Computed values

r²SCAN+rVV10 predicts that BuOH adsorbed on hydroxylated monoclinic ZrO2(-111), with 4.5 bridging OH per nm² (undissociated, 0.75 molecules/nm²) (remark: a bond of the surface opens) has a net Bader charge of the adsorbate of -0.01 e and a VL shift upon adsorption of -0.31 eV.
optB88-vdW//rev-vdW-DF2 gives the step in which adsorbed RuCl4 and adsorbed Zn react to give adsorbed RuCl3 and adsorbed ZnCl on Ru(0001) (remark: the same calculation in rev-vdW-DF2 missed its lab check; the saddle is only one stage's, and another may be higher; a lower path, on which other bonds change too, may exist; DFT didn't follow the whole path) an E_a relative to separately adsorbed reactants of 0.77 eV.
r2SCAN meta-GGA predicts that O on C's site in C (Fd-3m) (charge +2) (remark: such values missed their lab check) has an initial-state E_B(defective) − E_B(pristine) for C 1s, averaged over 4 atoms 1.7 Å from the defect center of 3.75 eV and an initial-state E_B(defective) − E_B(pristine) for C 1s, averaged over 12 atoms 2.5 Å from the defect center of 1.82 eV.
HSE06 (relaxed in HSE06) gives hydrogen interstitial (H_i) in amorphous In-Ga oxide with In:Ga = 1:1 (model 6 (180 atoms/cell)) (remark: a learned potential made the glass; the activation energy is too high, to judge by measurements) a percolation threshold energy for long-range hopping above the most stable site, charge state +1 of 1.49 eV.
r²SCAN+rVV10//PBE0-D3(BJ) predicts that the gas-phase reaction AlH2Br → AlH2 + Br (remark: not checked against measurements) has a reaction enthalpy at 298 K of 427.6 kJ/mol.
r²SCAN+rVV10 gives AlCl3 adsorbed on a clean amorphous HfO2 surface (undissociated, 0.84 molecules/nm²) (remark: not checked against measurements; one small patch, and a learned potential made the glass) an adsorption energy relative to ½ Al2Cl6 of -2.99 eV.
r²SCAN+rVV10 gives the reaction Ni* + 2 Cl* + 2 Hacac(g) → Ni(acac)2(g) + 2 HCl(g) at the added Ni atom (originally bonded to 4 Cl) on NiCl2(10-14) with one added NiCl2 unit (1.44 nm² cell) (remark: this method missed its lab check on which materials etch; another spin state is close in energy) an energy of the overall reaction per atom removed of 0.76 eV.
ωB97M-V//ωB97X-D3(BJ) predicts that the gas-phase dissociative ionization e⁻ + SnCl3(OSiMe3) → SnCl2(OSiMe3)⁺ (rearranged) + Cl + 2 e⁻ (remark: not checked against measurements) has a thermochemical threshold E_th(0 K) of 10.33 eV.